Simulation summary

amorphous Al2O3 with 7.2 OH/nm², inhibitor layer of 1-hexyne (bound by BuCCH + H* → C6H11*), 1.11 nm² supercell | rev-vdW-DF2//r²SCAN+rVV10 (remark: r2SCAN+rVV10 missed its lab check on layers' densities and losses; one patch of a glass that a learned potential made; sensitive to the site; the slab has a lower form; this layer may not form) | saturation coverage, until sites run out or further molecules gain over 0.6 eV less than the first: 3.6 molecules per nm²
amorphous SiO2 with 4.1 OH per nm², inhibitor layer of benzoic acid (bound by PhCOOH + OH* → C7H5O2* + H2O), 1.45 nm² cell | rev-vdW-DF2//r²SCAN+rVV10 (remark: r2SCAN+rVV10 missed its lab check on layers' densities and losses; one patch of a glass that a learned potential made; the slab has a lower form) | saturation coverage, until sites run out or further molecules gain over 0.7 eV less than the first: 3.4 molecules per nm²
Cu (111), bare, inhibitor layer of FC6H4NH2 (bound by FC6H4NH2 → C6H5NF* + ½ H2), 1.48 nm² supercell | RPBE//r²SCAN+rVV10 (remark: r2SCAN+rVV10 missed its lab check on layers' densities and losses; the full layer is unfavourable at 200 °C and 100 Pa) | saturation coverage, until sites run out or further molecules gain over 0.5 eV less than the first: 4.0 molecules per nm²
Ru (0001), bare, inhibitor layer of acetone (bound by acetone → C3H5O* + ½ H2), 1.57 nm² supercell | RPBE//r²SCAN+rVV10 (remark: r2SCAN+rVV10 missed its lab check on layers' densities and losses) | saturation coverage, until sites run out or further molecules gain over 1.0 eV less than the first: 3.8 molecules per nm²
W (110), bare, inhibitor layer of acetylacetone (enol) (bound by Hacac → C5H7O2* + ½ H2), 1.48 nm² supercell | rev-vdW-DF2//r²SCAN+rVV10 (remark: r2SCAN+rVV10 missed its lab check on layers' densities and losses; this form may be reached only by further steps) | saturation coverage, until sites run out or further molecules gain over 2.0 eV less than the first: 2.7 molecules per nm²
amorphous HfO2 with 6.7 OH/nm², inhibitor layer of isopropanol (bound by iPrOH + OH* → C3H7O* + H2O), 1.19 nm² supercell | optB88-vdW//r²SCAN+rVV10 (remark: r2SCAN+rVV10 missed its lab check on layers' densities and losses; one patch of a glass that a learned potential made; the full layer is unfavourable at 200 °C and 100 Pa) | saturation coverage, until sites run out or further molecules gain over 0.7 eV less than the first: 5.0 molecules per nm²
Mo (110), bare, inhibitor layer of thiophene (bound by thiophene → C4H4S*), 1.54 nm² supercell | r²SCAN+rVV10 (remark: this method missed its lab check on layers' densities and losses; a denser layer of further products may form) | saturation coverage, until sites run out or further molecules gain over 2.0 eV less than the first: 2.6 molecules per nm²